1. a-Si-Zr-O-N (cation ratio Si:Zr = 75:25, N/(N+O) = 0.4): r2SCAN+rVV10 (remark: a learned potential made the glass) harmonic vibrational heat capacity per unit mass at 100 K 0.196 J/g·K, harmonic vibrational heat capacity per unit mass at 150 K 0.320 J/g·K, harmonic vibrational heat capacity per unit mass at 200 K 0.427 J/g·K, harmonic vibrational heat capacity per unit mass at 250 K 0.517 J/g·K, harmonic vibrational heat capacity per unit mass at 300 K 0.591 J/g·K, harmonic vibrational heat capacity per unit mass at 400 K 0.700 J/g·K
2. amorphous Al58Hf27Si15 oxynitride with 50% N: r2SCAN+rVV10 (remark: a learned potential made the glass) harmonic vibrational heat capacity per unit mass at 100 K 0.144 J/g·K, harmonic vibrational heat capacity per unit mass at 150 K 0.236 J/g·K, harmonic vibrational heat capacity per unit mass at 200 K 0.318 J/g·K, harmonic vibrational heat capacity per unit mass at 250 K 0.385 J/g·K, harmonic vibrational heat capacity per unit mass at 300 K 0.439 J/g·K, harmonic vibrational heat capacity per unit mass at 400 K 0.513 J/g·K
3. a-SiCN (atomic ratio Si:C:N = 36:29:35, density 2.756 g/cm³): r2SCAN+rVV10 (remark: a learned potential made the glass) harmonic vibrational heat capacity per unit mass at 500 K 1.02 J/g·K, harmonic vibrational heat capacity per unit mass at 600 K 1.10 J/g·K
4. amorphous Ta40Zr40Ge20 oxide: r2SCAN+rVV10 (remark: a learned potential made the glass) harmonic vibrational heat capacity per unit mass at 500 K 0.442 J/g·K, harmonic vibrational heat capacity per unit mass at 600 K 0.459 J/g·K
5. amorphous Ti68Zr32 oxide: r2SCAN+rVV10 (remark: a learned potential made the glass) harmonic vibrational heat capacity per unit mass at 500 K 0.703 J/g·K, harmonic vibrational heat capacity per unit mass at 600 K 0.729 J/g·K
6. a-As–Sb–Te–Se (28 at.% As, 6 at.% Sb, 52 at.% Te and 14 at.% Se): r2SCAN+rVV10 (remark: a learned potential made the glass) harmonic vibrational heat capacity per unit mass at 100 K 0.186 J/g·K, harmonic vibrational heat capacity per unit mass at 150 K 0.210 J/g·K, harmonic vibrational heat capacity per unit mass at 200 K 0.220 J/g·K, harmonic vibrational heat capacity per unit mass at 250 K 0.225 J/g·K, harmonic vibrational heat capacity per unit mass at 300 K 0.228 J/g·K, harmonic vibrational heat capacity per unit mass at 400 K 0.232 J/g·K
7. amorphous indium aluminum oxide (Al/(In+Al) = 0.38): r2SCAN+rVV10 (remark: a learned potential made the glass) harmonic vibrational heat capacity per unit mass at 500 K 0.521 J/g·K, harmonic vibrational heat capacity per unit mass at 600 K 0.541 J/g·K
8. amorphous Ge45As6Se49: r2SCAN+rVV10 (remark: a learned potential made the glass) harmonic vibrational heat capacity per unit mass at 500 K 0.322 J/g·K, harmonic vibrational heat capacity per unit mass at 600 K 0.324 J/g·K
9. a-HfLaOx (Hf:La = 57:43): r2SCAN+rVV10 (remark: a learned potential made the glass) harmonic vibrational heat capacity per unit mass at 100 K 0.137 J/g·K, harmonic vibrational heat capacity per unit mass at 150 K 0.196 J/g·K, harmonic vibrational heat capacity per unit mass at 200 K 0.239 J/g·K, harmonic vibrational heat capacity per unit mass at 250 K 0.270 J/g·K, harmonic vibrational heat capacity per unit mass at 300 K 0.292 J/g·K, harmonic vibrational heat capacity per unit mass at 400 K 0.319 J/g·K
10. a-SiN (atomic ratio Si:N = 89:11, density 2.247 g/cm³): r2SCAN+rVV10 (remark: a learned potential made the glass) harmonic vibrational heat capacity per unit mass at 500 K 0.850 J/g·K, harmonic vibrational heat capacity per unit mass at 600 K 0.875 J/g·K
11. a-LaSrOx (La:Sr = 50:50): r2SCAN+rVV10 (remark: a learned potential made the glass) harmonic vibrational heat capacity per unit mass at 500 K 0.400 J/g·K, harmonic vibrational heat capacity per unit mass at 600 K 0.406 J/g·K
12. amorphous Ge21Sn6Te38Se35: r2SCAN+rVV10 (remark: a learned potential made the glass) harmonic vibrational heat capacity per unit mass at 500 K 0.249 J/g·K, harmonic vibrational heat capacity per unit mass at 600 K 0.250 J/g·K
13. amorphous aluminum boron oxide (B/(Al+B) = 0.29): r2SCAN+rVV10 (remark: a learned potential made the glass) harmonic vibrational heat capacity per unit mass at 100 K 0.232 J/g·K, harmonic vibrational heat capacity per unit mass at 150 K 0.407 J/g·K, harmonic vibrational heat capacity per unit mass at 200 K 0.565 J/g·K, harmonic vibrational heat capacity per unit mass at 250 K 0.698 J/g·K, harmonic vibrational heat capacity per unit mass at 300 K 0.807 J/g·K, harmonic vibrational heat capacity per unit mass at 400 K 0.965 J/g·K
14. a-Ge–Sb–Te–S (35 at.% Ge, 21 at.% Sb, 13 at.% Te and 31 at.% S): r2SCAN+rVV10 (remark: a learned potential made the glass) harmonic vibrational heat capacity per unit mass at 100 K 0.213 J/g·K, harmonic vibrational heat capacity per unit mass at 150 K 0.258 J/g·K, harmonic vibrational heat capacity per unit mass at 200 K 0.281 J/g·K, harmonic vibrational heat capacity per unit mass at 250 K 0.294 J/g·K, harmonic vibrational heat capacity per unit mass at 300 K 0.302 J/g·K, harmonic vibrational heat capacity per unit mass at 400 K 0.310 J/g·K
15. GaFe metallic glass (atomic ratio Ga:Fe = 75:25): r2SCAN meta-GGA (remark: a learned potential made the glass) harmonic vibrational heat capacity per unit mass at 100 K 0.256 J/g·K, harmonic vibrational heat capacity per unit mass at 150 K 0.310 J/g·K, harmonic vibrational heat capacity per unit mass at 200 K 0.336 J/g·K, harmonic vibrational heat capacity per unit mass at 250 K 0.349 J/g·K, harmonic vibrational heat capacity per unit mass at 300 K 0.357 J/g·K, harmonic vibrational heat capacity per unit mass at 400 K 0.365 J/g·K
16. a-InAlSiOx (In:Al:Si = 59:33:8): r2SCAN+rVV10 (remark: a learned potential made the glass) harmonic vibrational heat capacity per unit mass at 500 K 0.535 J/g·K, harmonic vibrational heat capacity per unit mass at 600 K 0.556 J/g·K
17. a-AlSiOx (Al:Si = 61:39): r2SCAN+rVV10 (remark: a learned potential made the glass) harmonic vibrational heat capacity per unit mass at 100 K 0.245 J/g·K, harmonic vibrational heat capacity per unit mass at 150 K 0.410 J/g·K, harmonic vibrational heat capacity per unit mass at 200 K 0.553 J/g·K, harmonic vibrational heat capacity per unit mass at 250 K 0.671 J/g·K, harmonic vibrational heat capacity per unit mass at 300 K 0.767 J/g·K, harmonic vibrational heat capacity per unit mass at 400 K 0.907 J/g·K
18. Ni–Ta–B metallic glass (50 at.% Ni, 12 at.% Ta and 38 at.% B): r2SCAN meta-GGA (remark: a learned potential made the glass) harmonic vibrational heat capacity per unit mass at 100 K 0.175 J/g·K, harmonic vibrational heat capacity per unit mass at 150 K 0.249 J/g·K, harmonic vibrational heat capacity per unit mass at 200 K 0.301 J/g·K, harmonic vibrational heat capacity per unit mass at 250 K 0.338 J/g·K, harmonic vibrational heat capacity per unit mass at 300 K 0.364 J/g·K, harmonic vibrational heat capacity per unit mass at 400 K 0.396 J/g·K
19. a-Ge–Te–Se (30 at.% Ge, 9 at.% Te and 61 at.% Se): r2SCAN+rVV10 (remark: a learned potential made the glass) harmonic vibrational heat capacity per unit mass at 500 K 0.300 J/g·K, harmonic vibrational heat capacity per unit mass at 600 K 0.302 J/g·K
20. a-AlCaBSiOx (Al:Ca:B:Si = 61:17:14:8): r2SCAN+rVV10 (remark: a learned potential made the glass) harmonic vibrational heat capacity per unit mass at 500 K 0.996 J/g·K, harmonic vibrational heat capacity per unit mass at 600 K 1.05 J/g·K
21. a-Sb–Te–S (19 at.% Sb, 47 at.% Te and 34 at.% S): r2SCAN+rVV10 (remark: a learned potential made the glass) harmonic vibrational heat capacity per unit mass at 500 K 0.261 J/g·K, harmonic vibrational heat capacity per unit mass at 600 K 0.262 J/g·K
22. amorphous As38Se36Te26: r2SCAN+rVV10 (remark: a learned potential made the glass) harmonic vibrational heat capacity per unit mass at 100 K 0.204 J/g·K, harmonic vibrational heat capacity per unit mass at 150 K 0.237 J/g·K, harmonic vibrational heat capacity per unit mass at 200 K 0.253 J/g·K, harmonic vibrational heat capacity per unit mass at 250 K 0.261 J/g·K, harmonic vibrational heat capacity per unit mass at 300 K 0.265 J/g·K, harmonic vibrational heat capacity per unit mass at 400 K 0.270 J/g·K
23. a-(Zr₀.₆₃Hf₀.₃₇)O₂: r2SCAN+rVV10 (remark: a learned potential made the glass) harmonic vibrational heat capacity per unit mass at 500 K 0.430 J/g·K, harmonic vibrational heat capacity per unit mass at 600 K 0.445 J/g·K
24. amorphous Zr70Y21Hf9 oxide: r2SCAN+rVV10 (remark: a learned potential made the glass) harmonic vibrational heat capacity per unit mass at 500 K 0.503 J/g·K, harmonic vibrational heat capacity per unit mass at 600 K 0.519 J/g·K
25. a-Al-B-O-N (cation ratio Al:B = 72:28, N/(N+O) = 0.36): r2SCAN+rVV10 (remark: a learned potential made the glass) harmonic vibrational heat capacity per unit mass at 500 K 1.07 J/g·K, harmonic vibrational heat capacity per unit mass at 600 K 1.14 J/g·K
26. a-Ge–Te–S (9 at.% Ge, 84 at.% Te and 7 at.% S): r2SCAN+rVV10 (remark: a learned potential made the glass) harmonic vibrational heat capacity per unit mass at 500 K 0.213 J/g·K, harmonic vibrational heat capacity per unit mass at 600 K 0.213 J/g·K
27. a-ZrHfTaOx (Zr:Hf:Ta = 44:37:19): r2SCAN+rVV10 (remark: a learned potential made the glass) harmonic vibrational heat capacity per unit mass at 100 K 0.135 J/g·K, harmonic vibrational heat capacity per unit mass at 150 K 0.205 J/g·K, harmonic vibrational heat capacity per unit mass at 200 K 0.261 J/g·K, harmonic vibrational heat capacity per unit mass at 250 K 0.303 J/g·K, harmonic vibrational heat capacity per unit mass at 300 K 0.333 J/g·K, harmonic vibrational heat capacity per unit mass at 400 K 0.372 J/g·K
28. a-NbGaOx (Nb:Ga = 55:45): r2SCAN+rVV10 (remark: a learned potential made the glass) harmonic vibrational heat capacity per unit mass at 500 K 0.579 J/g·K, harmonic vibrational heat capacity per unit mass at 600 K 0.601 J/g·K
29. a-Ge–Sb–Se–S (23 at.% Ge, 6 at.% Sb, 47 at.% Se and 24 at.% S): r2SCAN+rVV10 (remark: a learned potential made the glass) harmonic vibrational heat capacity per unit mass at 100 K 0.226 J/g·K, harmonic vibrational heat capacity per unit mass at 150 K 0.279 J/g·K, harmonic vibrational heat capacity per unit mass at 200 K 0.308 J/g·K, harmonic vibrational heat capacity per unit mass at 250 K 0.325 J/g·K, harmonic vibrational heat capacity per unit mass at 300 K 0.335 J/g·K, harmonic vibrational heat capacity per unit mass at 400 K 0.347 J/g·K
30. a-SiTeSe (atomic ratio Si:Te:Se = 25:50:25): r2SCAN+rVV10 (remark: a learned potential made the glass) harmonic vibrational heat capacity per unit mass at 100 K 0.184 J/g·K, harmonic vibrational heat capacity per unit mass at 150 K 0.216 J/g·K, harmonic vibrational heat capacity per unit mass at 200 K 0.235 J/g·K, harmonic vibrational heat capacity per unit mass at 250 K 0.247 J/g·K, harmonic vibrational heat capacity per unit mass at 300 K 0.255 J/g·K, harmonic vibrational heat capacity per unit mass at 400 K 0.263 J/g·K
31. a-Si:H (7 at.% H, density 2.303 g/cm³): r2SCAN+rVV10 (remark: a learned potential made the glass) harmonic vibrational heat capacity per unit mass at 500 K 0.854 J/g·K, harmonic vibrational heat capacity per unit mass at 600 K 0.878 J/g·K
32. a-SiGeNaOx (Si:Ge:Na = 63:27:10): r2SCAN+rVV10 (remark: a learned potential made the glass) harmonic vibrational heat capacity per unit mass at 500 K 0.833 J/g·K, harmonic vibrational heat capacity per unit mass at 600 K 0.881 J/g·K